We ran DFT-PBE on orthorhombic Mg2SnS3 (magnesium tin sulfide) (Immm, no. 71) and found that its calculated width of the largest electronic gap close to EF is 1.130 eV and its calculated gap between the highest occupied and lowest unoccupied levels is 1.130 eV.